compound & symmetry & case & theory & remark & magnetic moment per atom [μB per atom] & experiment \\
\hline
Lu$_{2}$CoGa$_{8}$ & P4/mmm, No. 123 & - & PBE & - & 0.0 & - \\
Cs$_{3}$CoF$_{6}$ & Fm$\bar{3}$m, No. 225 & - & WC & not the ground state & 0.4 & - \\
Ca$_{2}$TiVO$_{6}$ & P4/mmm, No. 123 & on the lattice of Sr2TiVO6 & r2SCAN & - & 0.1 & - \\
La$_{2}$RuAlO$_{6}$ & P4/mmm, No. 123 & - & PBE & doubtful & 0.1 & - \\
YTiAl$_{2}$O$_{6}$ & R3, No. 146 & - & r2SCAN & - & 0.1 & - \\
H$_{2}$FeO$_{2}$ & - & sheet, +0.5% biaxial strain in its plane & PBEsol & - & 0.8 & - \\
MoBiF & P$\bar{6}$m2, No. 187 & - & LDA & - & 0.3 & - \\
BaMn$_{2}$Sb$_{2}$ & I4/mmm, No. 139 & - & WC & not the ground state & 1.4 & - \\
Ni3SO6 & R3 & spins alternating (10-10) planes & r2SCAN & - & 0.0 & - \\
CoCu & Pmmn, No. 59 & - & PBEsol & - & 0.8 & - \\
Sr$_{2}$ZrRuO$_{6}$ & I4/m, No. 87 & +1.2% uniaxial strain along [100] & AM05 & - & 0.2 & - \\
CrWN$_{2}$ & P$\bar{6}$m2, No. 187 & - & PBE & - & 0.4 & - \\
HfV3N4 & Cmmm & on the lattice of HfTi3N4 & PBE & doubtful & 0.2 & - \\
CrVO$_{3}$ & R3c, No. 161 & +4.5% shear strain between [1-100] and [11-20] & PBE & - & 0.2 & - \\
manganese bismuth & P6$_{3}$/mmc, No. 194 & - & AM05 & - & 1.7 & saturation moment per atom = 1.98 μB (0 K) \\
CsKMnF6 & F-43m & on the lattice of CsRbMnF6 & PBEsol & - & 0.3 & - \\
Sr$_{4}$Mn$_{6}$MoO$_{16}$ & I$\bar{4}$3m, No. 217 & - & PBE+U & - & 0.9 & - \\
ReCl6 & R-3 & - & r2SCAN+rVV10 & - & 0.1 & - \\
trigonal Co2 F8 K3 Na1 & P$\bar{3}$m1 & - & r2SCAN & - & 0.4 & - \\
Mg2Mn3AlSe8 & R-3m & +2% biaxial strain in the (11-20) plane & PBE & - & 0.9 & - \\
K$_{2}$AgCoF$_{6}$ & Fm$\bar{3}$m, No. 225 & - & r2SCAN & - & 0.4 & - \\
MnFePt$_{2}$ & I$\bar{4}$m2, No. 119 & -1.5% uniaxial strain along [001] & RPBE & - & 0.1 & - \\
Ba$_2$O$_6$RuSn & P4/mmm, no. 123 & - & r2SCAN & - & 0.2 & - \\
MnCuAlSn & P4mm, No. 99 & +3.6% biaxial strain in the (001) plane & r2SCAN & - & 0.0 & - \\